Computed values

* K₂MgCl₂I₂ (I4/mmm), V_K⁰, 35-site supercell: PBEsol (remark: doubtful: the moment doesn't fit the electron count, so bands are partly filled on this k-mesh) total spin magnetic moment of the cell 0.857 Bohr magnetons, maximum local spin moment 0.086 Bohr magnetons